First-principles data

According to r²SCAN+U, SnZnCuO₄ (#74) has a Sn 5p PDOS per atom integrated over occupied states of 0.9, a band center ε_5p − E_VBM of occupied Sn states of -4.55 eV, an O 2p PDOS per atom integrated over occupied states of 5.2 and a band center ε_2p − E_VBM of occupied O states of -3.17 eV. At the r²SCAN level, Th₆C₃N₂H (#12) shows a Th 6d PDOS per atom integrated over occupied states of 2.3, a band center ε_6d − EF of occupied Th states of -2.53 eV, a Th 5f PDOS per atom integrated over occupied states of 0.5, a band center ε_5f − EF of occupied Th states of -2.13 eV, a C 2p PDOS per atom integrated over occupied states of 3.1 and a band center ε_2p − EF of occupied C states of -2.11 eV. At the r²SCAN level, GaNbTaC (#164) shows a Ta 5d PDOS per atom integrated over occupied states of 3.9, a band center ε_5d − EF of occupied Ta states of -3.67 eV, a Nb 4d PDOS per atom integrated over occupied states of 4.1, a band center ε_4d − EF of occupied Nb states of -3.33 eV, a Ga 4s PDOS per atom integrated over occupied states of 1.1 and a band center ε_4s − EF of occupied Ga states of -6.72 eV. At the r²SCAN+rVV10 level, TlCsSb (#2) shows a Cs 5p PDOS per atom integrated over occupied states of 5.9, a band center ε_5p − EF of occupied Cs states of -10.03 eV, a Tl 6s PDOS per atom integrated over occupied states of 1.8, a band center ε_6s − EF of occupied Tl states of -5.86 eV, a Tl 6p PDOS per atom integrated over occupied states of 1.6 and a Sb 5s PDOS per atom integrated over occupied states of 1.7. At the r²SCAN level, W₃V₂Ta (#123) shows a Ta 5d PDOS per atom integrated over occupied states of 4.0, a band center ε_5d − EF of occupied Ta states of -2.29 eV, a V 3d PDOS per atom integrated over occupied states of 3.9, a band center ε_3d − EF of occupied V states of -1.56 eV, a W 5d PDOS per atom integrated over occupied states of 5.0 and a band center ε_5d − EF of occupied W states of -2.13 eV. At the r²SCAN+U level, PuPdCuO₆ (#2) shows a Cu 3d PDOS per atom integrated over occupied states of 9.2, a band center ε_3d − E_VBM of occupied Cu states of -3.85 eV, a Pd 4d PDOS per atom integrated over occupied states of 7.9, a band center ε_4d − E_VBM of occupied Pd states of -4.54 eV, a Pu 6d PDOS per atom integrated over occupied states of 1.5 and a band center ε_6d − E_VBM of occupied Pu states of -4.60 eV. At the r²SCAN level, LaY3P4 (Cmmm) shows a La 5d PDOS per atom integrated over occupied states of 2.0, a La 4f PDOS per atom integrated over occupied states of 0.2, a band center ε_4f − EF of occupied La states of -1.48 eV, an Y 4d PDOS per atom integrated over occupied states of 1.9, a P 3p PDOS per atom integrated over occupied states of 4.0 and a band center ε_3p − EF of occupied P states of -1.99 eV. According to r²SCAN+rVV10, InPS4 (P-1) has an In 5s PDOS per atom integrated over occupied states of 0.9, a band center ε_5s − E_VBM of occupied In states of -5.79 eV, an In 5p PDOS per atom integrated over occupied states of 1.5, a P 3p PDOS per atom integrated over occupied states of 2.8, a S 3p PDOS per atom integrated over occupied states of 4.5 and a band center ε_3p − E_VBM of occupied S states of -2.35 eV. According to r²SCAN+U, Np₂LiKBr₈ (#2) has a K 3p PDOS per atom integrated over occupied states of 6.0, a band center ε_3p − E_VBM of occupied K states of -12.84 eV, a Np 6d PDOS per atom integrated over occupied states of 1.7, a Np 5f PDOS per atom integrated over occupied states of 4.2, a band center ε_5f − E_VBM of occupied Np states of -0.51 eV and a Br 4p PDOS per atom integrated over occupied states of 5.4. At the r²SCAN+rVV10 level, GaZn₂NaCl₆ (#15) shows a Zn 3d PDOS per atom integrated over occupied states of 10, a band center ε_3d − E_VBM of occupied Zn states of -6.37 eV, a Ga 4s PDOS per atom integrated over occupied states of 1.9, a band center ε_4s − E_VBM of occupied Ga states of -2.36 eV, a Ga 4p PDOS per atom integrated over occupied states of 0.8 and a Cl 3p PDOS per atom integrated over occupied states of 5.6. According to r²SCAN, InPt₂Mg (#25) has a Pt 5d PDOS per atom integrated over occupied states of 9.2, a band center ε_5d − EF of occupied Pt states of -3.44 eV, an In 5s PDOS per atom integrated over occupied states of 1.1, a band center ε_5s − EF of occupied In states of -7.24 eV, an In 5p PDOS per atom integrated over occupied states of 2.5 and a band center ε_5p − EF of occupied In states of -4.43 eV. At the r²SCAN+rVV10 level, C₈H₇CoN₃OS₂ (#2) shows a N 2p PDOS per atom integrated over occupied states of 3.3, a band center ε_2p − E_VBM of occupied N states of -5.04 eV, a H 1s PDOS per atom integrated over occupied states of 0.6, a band center ε_1s − E_VBM of occupied H states of -6.36 eV, a S 3p PDOS per atom integrated over occupied states of 4.3 and a band center ε_3p − E_VBM of occupied S states of -2.82 eV. According to r²SCAN, YPd2In7 (I4/mmm) has an In 5p PDOS per atom integrated over occupied states of 1.9 and a band center ε_5p − EF of occupied In states of -3.23 eV. At the r²SCAN+rVV10 level, C₂₀H₁₈O₂ (#14) shows a C 2p PDOS per atom integrated over occupied states of 2.8, a band center ε_2p − E_VBM of occupied C states of -5.29 eV, a H 1s PDOS per atom integrated over occupied states of 0.7, a band center ε_1s − E_VBM of occupied H states of -6.06 eV, an O 2p PDOS per atom integrated over occupied states of 4.2 and a band center ε_2p − E_VBM of occupied O states of -4.89 eV. According to r²SCAN, Zn₃Pt₂Y (#71) has an Y 4d PDOS per atom integrated over occupied states of 2.3, a band center ε_4d − EF of occupied Y states of -3.05 eV, a Pt 5d PDOS per atom integrated over occupied states of 9.3, a band center ε_5d − EF of occupied Pt states of -3.44 eV, a Zn 3d PDOS per atom integrated over occupied states of 10 and a band center ε_3d − EF of occupied Zn states of -7.39 eV. According to r²SCAN, InRh₂Si (#63) has a Si 3p PDOS per atom integrated over occupied states of 2.5 and a band center ε_3p − EF of occupied Si states of -4.74 eV.